DFT results

1. GaAg3Sr2 (Pmm2): r2SCAN meta-GGA ρλ figure of merit along the worst transport axis 18.1 ×10⁻¹⁶ Ω m²
2. A15 Mo3Al (Pm-3n): r2SCAN meta-GGA ħω_p 4.20 eV, √⟨v_F²⟩ 4.95 ×10⁵ m/s, ρ0λ product 14.4 ×10⁻¹⁶ Ω m²
3. CrK3F6 (Fm-3m): r2SCAN + SOC Cr orbital moment for magnetization along the a axis -0.025 μB
4. Os3TiK2O12 (C2): HSE06 hybrid DFT size of the largest magnetic moment inside any osmium atomic sphere 1.11 μB, size of the largest magnetic moment inside any oxygen atomic sphere 0.17 μB
5. YMg4Pt5 (P4/mmm): r2SCAN meta-GGA density of states at the Fermi energy 0.26 per eV per atom
6. calcium thioaluminate (Cccm): r2SCAN meta-GGA CBM effective mass 0.79 m₀
7. SrMgPd (Pnma): r2SCAN meta-GGA elastic constant C44 31.2 GPa, elastic constant C55 18.5 GPa, elastic constant C66 25.4 GPa
8. LiPuBr6 (C2/m): r2SCAN+rVV10 shifted to the HSE06 gap refractive index n for 589 nm light polarised at 23° to the c axis 1.95, n(589 nm) at 28° from the b axis 2.28, refractive index at 589 nm for light polarized at 43° to a 2.35
9. La6IrPt2N (P21/c): r2SCAN meta-GGA density of states at the Fermi energy 0.83 per eV per atom
10. BiAg3 (P6_3/mmc): HSE06 hybrid DFT theoretical band gap including spin-orbit coupling 0.00 eV
11. Ga8Au3Tb3 (Immm): r2SCAN meta-GGA atomic volume 18.7 A^3/atom
12. SrCd2Ga2 (I4/mmm): r2SCAN meta-GGA Sr 4d partial density of states at the Fermi level per eV per Sr atom 0.35, Cd 4d partial density of states at the Fermi level per eV per Cd atom 0.014, Ga 4s partial density of states at the Fermi level per eV per Ga atom 0.036, Ga 4p partial density of states at the Fermi level per eV per Ga atom 0.48
13. MnFeTe2 (P-4m2): r2SCAN+rVV10 Mn 3d electron count per atom (filled states) 5.6, occupied Mn 3d band center relative to the valence band maximum -2.86 eV, Fe 3d electron count per atom (filled states) 6.6, occupied Fe 3d band center relative to the valence band maximum -3.01 eV, Te 5s electron count per atom (filled states) 1.9, occupied Te 5s band center relative to the valence band maximum -11.23 eV
14. Pd3MgB (Cm): r2SCAN meta-GGA ħω_p 3.71 eV, √⟨v_F²⟩ 5.83 ×10⁵ m/s, ρ0λ product 23.0 ×10⁻¹⁶ Ω m², plasma frequency along the direction where it is lowest 3.09 eV, maximum plasma frequency 4.31 eV, ρ × λ (best axis) 18.8 ×10⁻¹⁶ Ω m²
15. Pt12Y2Si7 (P-3): r2SCAN meta-GGA theoretical VBM–CBM gap 0.00 eV
16. OsNaKF6 (P312): r2SCAN meta-GGA cohesive energy Ec including the spin-orbit interaction 4.14 eV/atom
17. ZnAuPdMn (I-4m2): r2SCAN meta-GGA real part of the relative permittivity at 633 nm -6.4, imaginary part of the dielectric constant at a wavelength of 633 nm 14
18. Ba2ScInTe5 (Cmc21): r2SCAN+rVV10 Pugh's ductility index (B/G) 1.82, longitudinal wave velocity 3.21 km s⁻¹, transverse elastic wave velocity vt 1.81 km s⁻¹, vm 2.01 km s⁻¹, TD 183 K, minimum lattice thermal conductivity κ_min 0.35 W/m·K
19. PtFeNb2 (P4/mmm): r2SCAN meta-GGA average Bader volume of Nb 14.1 Å³, average Bader volume of Fe 13.8 Å³, average Bader volume of Pt 19.8 Å³
20. Zn3FeCr8Se16 (R3m): r2SCAN meta-GGA conduction-band density-of-states effective mass 0.66 m₀, effective density of states at the conduction band edge at room temperature 1.3e+19 cm^-3, energy difference from the first conduction band to the next with the same spin 0.04 eV, energy offset to the CBM of the other spin channel 0.09 eV, effective mass of holes 3.4 m₀, density-of-states mass md* for holes 2.2 m₀
21. InCuSr2 (Amm2): r2SCAN meta-GGA bare conduction-electron plasma energy Ep 3.76 eV, lowest principal unscreened plasma frequency 2.09 eV, energy of the lowest-lying plasmon 9.73 eV, −ε1/ε2 at 633 nm 0.79, solar-weighted absorptance of an optically thick sample 39 %, daylight transmission at 10 nm thickness 48 %
22. C6H16ClN (P31c): r2SCAN+rVV10 ΔE(VB1–VB2) 0.00 eV
23. PtMnHf2 (P4/mmm): r2SCAN meta-GGA ε2^inter(3 eV) 19, ε2^inter(5 eV) 9.8
24. TaY2B6 (P6/mmm): r2SCAN meta-GGA bare conduction-electron plasma energy Ep 4.63 eV, lowest principal unscreened plasma frequency 4.47 eV, energy of the lowest-lying plasmon 19.77 eV, solar-weighted absorptance of an optically thick sample 52 %, daylight transmission at 10 nm thickness 27 %, hyperbolic bandwidth 0.00 eV
25. Ni7Ba3B2 (R-3m): r2SCAN meta-GGA mean atoms-in-molecules (AIM) charge on Ba 1.00 e, mean atoms-in-molecules (AIM) charge on Ni -0.32 e, mean atoms-in-molecules (AIM) charge on B -0.38 e
26. HgK4As2 (R-3m): r2SCAN+rVV10 CBM effective mass 0.28 m₀
27. LiCeC2N4 (P2_1/m): r2SCAN meta-GGA E_form -0.85 eV/atom
28. YSrBaSbO6 (P222), recoil-free γ-ray resonance absorption by antimony-121: r2SCAN meta-GGA δ(Sb) relative to InSb 8.44 mm/s, eQV_zz(Sb) -0.17 mm/s, Vzz(Sb) 0.40 ×10²¹ V/m², Sb-site field-gradient asymmetry parameter 0.68
29. Ir2RuMg2Sc5 (P4/mbm): r2SCAN meta-GGA bare conduction-electron plasma energy Ep 2.44 eV, lowest principal unscreened plasma frequency 1.80 eV, energy of the lowest-lying plasmon 11.99 eV, −ε1/ε2 at 633 nm 0.26, solar-weighted absorptance of an optically thick sample 41 %, daylight transmission at 10 nm thickness 28 %
30. EuScSi2O7 (C2), 151Eu Mössbauer spectrum: r2SCAN meta-GGA δ(Eu) relative to EuF3 1.8 mm/s
31. Pt4Ca2GeAs3 (P-4m2): r2SCAN meta-GGA Fermi-level DOS including spin-orbit effects 0.56 per eV per atom
32. ordered Rb0.5K0.5Se (P-62m): r2SCAN+rVV10 atomic volume 36.1 A^3/atom